First-principles data

At the RPBE-D3//r2SCAN+rVV10 level, W(CO)6 adsorbate on a bare α-Al2O3(0001) slab (coverage 0.73 per nm², intact) (remark: not checked against measurements) shows an adsorption energy (negative if bound) of -0.85 eV.
According to r2SCAN+rVV10 in VASP, NF3 on 1 ML fcc-site H preadsorbed on Ru(0001) (coverage 0.99 per nm², intact) (remark: not checked against measurements) has an adsorption energy (negative if bound) of -0.21 eV.